{"compound": "bare Pt(111)", "system": "surface Pt atom (bonded to H and 9 Pt; level with the adsorbate-free surface's top heavy atom; one of 2 alike) beside reacted SiH(NMe2)3 (split into C6H18N3Si (on Pt) and H (on Pt)), coverage 0.94 per nm²", "method": "RPBE ΔSCF on r2SCAN+rVV10 geometries", "remark": "its lab check passed, but had no case like this; other products may be lower", "Pt 4f7/2 BE (vs. EF, one-point calibration to experiment) [eV]": 70.87, "platinum 4f7/2 core-electron binding energy shift (ΔCEBE) from the same level in the substrate [eV]": -0.19}